hybrid DFT (HSE06) gives Cu3AgCl4 (I-42m) (+1.6% biaxial strain in the (001) plane) a lowest ω$_{opt}$(Γ) (< 0 if imaginary) of 36.59 1/cm.
DFT (LDA) gives VNb (Fd-3m) a lowest ω$_{opt}$(Γ) (< 0 if imaginary) of 193.9 1/cm.